Computed values

Formula  System  Method  Result
monoclinic Ga2O3  Os substituting for Ga, charge +1, spin 1, on the Ga site with 6 O at a mean 2.00 Å, about Cs symmetry, nucleus: Ga with 4 O at 1.82 to 1.90 Å, 3.36 Å from the atom with the most spin  DD-PBE0 on HSE06 geometries  ⁶⁹Ga quadrupolar coupling constant CQ 22.0 MHz; Voronoi spin population of the atom 0.006 electrons
GaN  complex of B substituting for Ga and Mn substituting for Ga, charge +1, spin 3/2, about C1 symmetry, nucleus: Ga with 4 N at 1.93 to 2.01 Å, 3.24 Å from the atom with the most spin  HSE06 hybrid DFT  ⁶⁹Ga quadrupolar coupling constant CQ 16.8 MHz; electric field gradient asymmetry parameter 0.49; Voronoi spin population of the atom 0.009 electrons; s-orbital spin population in the atom's PAW sphere 0.004 electrons; Np↑ − Np↓ in the atom's PAW sphere 0.007 electrons